DFT results

crystal	system	functional	remark	vacancy-mediated migration barrier of substitutional Th on Ir sites along [-101], as an Th–vacancy pair [eV]	vacancy-mediated migration barrier of substitutional Th on Ir sites along [1-21], as an Th–vacancy pair [eV]	thorium interstitial or interstitialcy migration barrier in the [-101] direction [eV]	thorium interstitial or interstitialcy migration barrier in the [1-21] direction [eV]
Th diffusion along the coincidence interface of Ir(111) with two sheets of graphene	graphene strained by -0.5% and -0.5% to fit a 13:16 surface-cell match at 13.9° rotation	rev-vdW-DF2	the same calculation in r2SCAN missed its lab check; an idealized interface	2.17	2.17	2.59	2.59